First-principles data

PBEsol predicts that the band of the antisymmetric Si-C stretch of CH3 bonded to Si (mixed with the rock of CH3 bonded to Si; skeletal bend at Si bonded to two C, N and O; one mode per cell) at the reacting site after the step O-H* + SiMe3(NC4H8) → O-SiMe2(NC4H8)* + CH4 on Q³ α-cristobalite SiO2(101) surface (4.9 SiOH nm⁻²) (lateral cell size 1.6 nm²) (remark: not checked against measurements; the product may have lower forms; rough, from few k-points) has an integrated IR absorption intensity per cell, summed over both in-plane polarisations of 110 km/mol.